First-principles data

[r²SCAN+rVV10] zinc-blende indium arsenide (remark: may be too low, without LO-TO splitting): highest phonon frequency = 229 cm-1
[DFT-r2SCAN] orthorhombic Ca₃TaN₃ (space group Cmcm), at 300 K: lattice thermal conductivity within one 100 nm grain (a) = 3.4 W/(m K), lattice thermal conductivity within one 100 nm grain (b) = 3.6 W/(m K), lattice thermal conductivity within one 100 nm grain (c) = 4.2 W/(m K)
[r²SCAN + SOC] AgInTe2 (space group I-42d) (remark: The undoped crystal's own electrons and holes change the coefficient by 10 μV/K or more up to 10¹⁸ per cm³ at 600 K and up to 10¹⁹ at 900 K, and the second set's often at heavier doping and lower temperature too. Those values, of which some even have their sign reversed, hang on the gap, and on giving electrons and holes the same relaxation time. r2SCAN usually makes a gap too narrow. HSE06 gives these bands a gap of 0.79 eV): undoped conductivity over relaxation time (a, 300 K) = 0.00030 ×10¹⁸ per Ω m s, undoped conductivity over relaxation time (a, 600 K) = 0.046 ×10¹⁸ per Ω m s, undoped conductivity over relaxation time (a, 900 K) = 0.31 ×10¹⁸ per Ω m s, undoped conductivity over relaxation time (c, 300 K) = 0.00033 ×10¹⁸ per Ω m s, undoped conductivity over relaxation time (c, 600 K) = 0.049 ×10¹⁸ per Ω m s, undoped conductivity over relaxation time (c, 900 K) = 0.32 ×10¹⁸ per Ω m s
[DFT-r2SCAN] stannite Cu2ZnSiTe4 (space group I-42m), Cu 2p core level, reference: copper, in space group 225: binding energy from the valence band top = 932.85 eV, binding energy shift = 0.15 eV, initial state part of the shift = -0.72 eV, screening part of the shift = 0.87 eV
[DFT-r2SCAN] LaSn2 (space group Cmmm): phonon-limited resistivity at 300 K = 38 μΩ cm
[HSE06 + SOC] rhombohedral BaNb₂O₃(AsO₄)₂ (space group R3̄m), electrons as charge carriers: Seebeck coefficient at 900 K (doping 1e+18 per cm³) = -711 μV/K, Seebeck coefficient at 900 K (doping 1e+19 per cm³) = -514 μV/K, Seebeck coefficient at 900 K (doping 1e+20 per cm³) = -324 μV/K, Seebeck coefficient at 900 K (doping 1e+21 per cm³) = -183 μV/K
[r²SCAN+U and HSE06] AgFe(SeO3)2 (space group Pna21): strongest infrared line = 650 cm-1, strongest infrared line's intensity = 1645 km/mol, total infrared intensity = 7328 km/mol, highest polar longitudinal frequency = 821 cm-1
[DFT-r2SCAN] orthorhombic ScSbO₄ (space group Cmmm): vibrational free energy (50 K) = 73 meV/atom, vibrational free energy (100 K) = 72 meV/atom, vibrational free energy (200 K) = 66 meV/atom, vibrational free energy (298 K) = 53 meV/atom, vibrational free energy (600 K) = -23 meV/atom, vibrational free energy (1000 K) = -178 meV/atom